First-principles data

- wurtzite gallium nitride (space group P63mc), H_i-V_Ga associate, charge +1, spin 3/2, about Cs symmetry, nucleus: N with 4 Ga at 1.94 to 1.96 Å, 2.99 Å from the atom with the most spin, mean of 4 alike: HSE (remark: a state with opposed spins is lower; the ground state is unsure) p-projected spin magnetization within the atom's PAW sphere 0.032 electrons
- α-quartz silica, Li_i-V_Si associate, charge -2, spin 1/2, about C1 symmetry, nucleus: O with 2 Si at 1.61 to 1.64 Å, 2.62 Å from the atom with the most spin: HSE (remark: HSE06, which gave the structure, may spread the hole too far) p-projected spin magnetization within the atom's PAW sphere 0.011 electrons
- monoclinic hafnia, F_i-C_O associate, charge 0, spin 1/2, on the O site with 3 Hf at a mean 2.08 Å, about C1 symmetry, nucleus: O with 4 Hf at 2.10 to 2.26 Å, 2.72 Å from the atom with the most spin: HSE (remark: a lower, rearranged state exists) p-projected spin magnetization within the atom's PAW sphere 0.015 electrons
- alpha-aluminum oxide, C_i, charge +3, spin 1/2, about C1 symmetry, nucleus: O with 1 C at 1.37 Å and 3 Al at 1.95 to 2.24 Å, 1.37 Å from the atom with the most spin: HSE (remark: a lower, rearranged state exists) p-projected spin magnetization within the atom's PAW sphere 0.051 electrons
- HZO (HfZrO4) (space group Pc), Al_Hf, polar orthorhombic phase, Hf and Zr in alternate (001) planes, charge 0, spin 1/2, about C1 symmetry, nucleus: O with 1 Al at 1.97 Å, 1 Hf at 2.04 Å and 1 Zr at 2.17 Å, 2.46 Å from the atom with the most spin: HSE (remark: a lower, rearranged state exists) p-projected spin magnetization within the atom's PAW sphere 0.092 electrons
- beta-silicon nitride, N_i, charge +2, spin 1/2, about Cs symmetry, nucleus: N with 3 Si at 1.68 to 1.76 Å, 3.35 Å from the atom with the most spin, mean of 2 alike: HSE p-projected spin magnetization within the atom's PAW sphere 0.017 electrons